Calculated properties

At the PBEsol on r2SCAN geometries level, an V atom occupying an Zr site in amorphous Cu50Zr50 (mean across local environments, one per site) (remark: the same calculation in r2SCAN missed its lab check; a learned potential made the glass; only 1 site gave a value; sites were chosen for an easy hop of the host's atom) shows an excess activation energy of vacancy-mediated hopping over Zr's own (hop barrier difference less vacancy binding) of 0.81 eV.